Calculated properties

Mn5Si3-type Zr5Si3 (P6_3/mcm, hexagonal), Ta incorporated on the Zr sublattice (Ta_Zr) (8-fold site), 1 in every 20 substituted; optB88-vdW; density of states within about 0.4 eV of the Fermi level 0.546 states/eV per atom
MnFeHfSi2 (I-4m2, tetragonal); SevenNet-l3i5 (machine-learned potential); lowest optical phonon at the zone centre (negative if imaginary) 125.4 cm⁻¹
ordered In0.4Ga0.2Al0.4P0.6Sb0.4 (C2, monoclinic); SevenNet-0+D3(BJ) (machine-learned potential); formation energy -0.21 eV per atom
KRuPb2O6 (P2_1/c, monoclinic); GGA-PBEsol; density of states within about 0.4 eV of the Fermi level 0.386 states/eV per atom; spin polarisation near the Fermi level 26.00 %; shear modulus (Hill average) 27.93 GPa; Young's modulus (Hill average) 73.19 GPa; largest spin moment on one atom 0.645 μB; Poisson's ratio (Hill average) 0.310
SrMgZn2F8(100) surface (Cmmm, orthorhombic), 10.1 Å thick film; HSE; calculated smallest direct gap 5.918 eV
CoTeBr (Pmmn, orthorhombic); MACE-MPA-0 (machine-learned potential) (remark: doubtful: it includes the strain energy of another functional's geometry); formation energy -0.34 eV per atom
Sc3RuGa3Ge2 (P31m, trigonal), Lu incorporated on the Sc sublattice (Lu_Sc), 1 in every 9 substituted; r²SCAN; substitution energy 0.03 eV
Cd2P3I(010) surface (C2/c, monoclinic), 9.3 Å thick film; r²SCAN; electron affinity 4.22 eV
ScCuOS (R-3m, rhombohedral); GGA-PBEsol; volume 13.3 Å³ per atom
ordered InP0.6As0.4 (C2/m, monoclinic), Ge incorporated on the P sublattice (Ge_P) (site 2 of 2), 1 in every 9 substituted; HSE; density of states within about 0.4 eV of the Fermi level 0.408 states/eV per atom
beta-arsenic telluride, Ta incorporated on the As sublattice (Ta_As), 1 in every 14 substituted; r2SCAN+D3(BJ); net spin moment of the cell 2 μB; largest spin moment on one atom 0.892 μB
Y5PdCu4 (P4/mmm); N12; density of states within about 0.4 eV of the Fermi level 0.737 states/eV per atom
calcite CaCO3 (R-3c), P substituting for O, 1 in 24; r²SCAN; net spin moment of the cell 1 μB; largest spin moment on one atom 0.235 μB
Zn3SeTe2 (P6_3mc, hexagonal); PET-OMat-S (machine-learned potential); bulk modulus 45 GPa
TaRhP(010) surface (Pnma, orthorhombic), 3.7 Å thick film; r2SCAN+SOC; work function 4.72 eV
ordered Ga0.25Al0.75P0.5As0.5(11-20) surface (P3m1, trigonal), 7.9 Å thick film; r2SCAN+rVV10; electron affinity 3.76 eV